formula & space group & theory & result \\
\hline
monoclinic MgCd$_2$In$_2$SiO$_8$ & Cm, monoclinic & SevenNet-0 (machine-learned potential) & VRH shear modulus G 37.77 GPa; modulus of elasticity (Hill average) 103.0 GPa; maximum zone-centre phonon frequency ω$_{max}$ of the modelled cell 815.9 cm-1; Poisson's ratio from the Hill-averaged bulk and shear moduli 0.363; longitudinal wave velocity of the polycrystalline aggregate 5.540 km s⁻¹; shear sound speed (polycrystalline) 2.569 km s⁻¹ \\
AlIn2Ga9N12 & Cm & GFN1-xTB (tight binding) & VRH shear modulus G 45.99 GPa; modulus of elasticity (Hill average) 118.7 GPa; maximum zone-centre phonon frequency ω$_{max}$ of the modelled cell 525.8 cm-1; ΔE$_{mix}$ vs. Cm InGa$_3$N$_4$ and Cm AlGa$_3$N$_4$ -13.98 meV/atom; Poisson's ratio from the Hill-averaged bulk and shear moduli 0.290; empirical Vickers hardness estimate 6.945 GPa \\